First-principles data

Task: estimate the r²SCAN result for CrVO₄ (No. 65).
Answer: density 4.82 g/cm³, formation energy ΔEcp relative to the most competing phases 69 meV/atom, cohesion energy 5.68 eV per atom and electronic density of states at the Fermi level N(EF) 0.33 per eV per atom

Q: What does r²SCAN give for the (010) surface of LiFe2Ir4Ga (Pmm2)?
A: The work function is 3.49 eV.

Q: What does HSE06 give for NaAgGeF₆ (No. 163)?
A: The formation energy from the elements is -2.40 eV per atom.

Task: estimate the r²SCAN result for Li₂IrB₂ (No. 127).
Answer: cell volume per atom 10.7 Å³ per atom

Q: What does r2SCAN+rVV10 give for Ag₂Pt₃HfSe₆ (No. 164)?
A: The cell volume per atom is 20.8 Å³ per atom.

Q: What does r²SCAN give for CrSi2P4 (R3m)?
A: The theoretical energy band gap is 0.50 eV.

Task: estimate the r²SCAN result for Mg7Al22O40 (C2).
Answer: cell volume per atom 9.5 Å³ per atom

Q: What does r²SCAN give for cubic perovskite BaZrO₃?
A: The formation energy from the elements is -3.60 eV per atom.
As measured, BaZrO3 (Pm-3m) has a formation enthalpy of -1779.5 kJ/mol, or -3.6886 eV/atom (298 K).

Task: estimate the r²SCAN result for TiTa15Pt16Ga16 (I-43m).
Answer: magnetic moment 0.00 Bohr magnetons per atom

Q: What does r²SCAN give for Pa₂Ni₉P (No. 71)?
A: The shear modulus is 73 GPa and the E is 195 GPa.

Q: What does r²SCAN give for the (0001) surface of V2Hg2C (P-3m1)?
A: The work function is 4.65 eV.

Q: What does r²SCAN give for CsRh₃O₆ (No. 81) (remark: the magnetic order is undecided)?
A: The largest atom-resolved magnetic moment is 0.35 μB, the saturation magnetization is 0.09 T, the abs(P(EF)) is 9 % and the energy gain of the FM state over the most stable alternative spin configuration is 2 meV per magnetic atom.

Q: What does r²SCAN give for Mg₂Pt₅Ge (No. 55)?
A: The shear modulus is 77 GPa and the E is 204 GPa.

Q: What does r²SCAN give for TlCu₆Pd₂₅S₁₄ (No. 6)?
A: The magnetic moment is 0.00 Bohr magnetons per atom.

Q: What does r²SCAN give for the (10-12) surface of HfZrN2 (P63/mmc)?
A: The specific surface energy is 2.16 J m⁻².

Task: estimate the r²SCAN result for LiMgTiTaO6 (R3).
Answer: formation energy from the elements -3.06 eV per atom